Computed values

1. Si: the Si(001) surface with 2 P and 4 H added, structure 987c8f: r2SCAN meta-GGA energy change from the start -4.64 eV
2. Al2O3: α-Al2O3 with 1 C, 1 N and 1 H added, and 1 Al removed, in charge state −1, structure df060c: PBEsol energy change from the start -8.43 eV
3. WS2: monolayer WS2 with 3 W removed, structure 1f5eae: r2SCAN meta-GGA energy change from the start -0.10 eV
4. C: diamond with 1 B and 1 S added, and 4 C removed, structure 6ceaf6: PBEsol energy change from the start -0.75 eV
5. HfO2: the (−111) surface of monoclinic HfO2 with 5 F and 1 H added, and 2 O removed, structure 1443a0: PBEsol energy change from the start 0.00 eV
6. MoS2: monolayer MoS2 with 1 Mo, 1 N and 2 O added, and 2 S removed, structure 6e1492: PBEsol energy change from the start 1.91 eV
7. SiO2: α-quartz with 1 N and 3 O added, in charge state −1, structure 699fac: PBEsol energy change from the start -1.86 eV